Computed values

MnFe$_{2}$F$_{8}$(101) surface (space group I$\bar{4}$2m), 8.7 Å film by CHGNet 0.3.0 (machine-learned potential) (remark: not the ground state) => surface energy γ 0.42 J/m²
Mg$_{4}$In$_{3}$(110) surface (space group Immm), 7.8 Å film by r²SCAN => surface energy γ 0.49 J/m²
Zr$_{2}$PtPdGa$_{2}$(11$\bar{2}$0) surface (space group P$\bar{6}$m2), 11.2 Å film by HSE06 (remark: doubtful: it includes the strain energy of another functional's geometry) => surface energy γ 1.91 J/m²
RhCo$_{3}$(0001) surface (space group P6$_{3}$/mmc), 8.1 Å film by PBEsol => surface energy γ 2.41 J/m²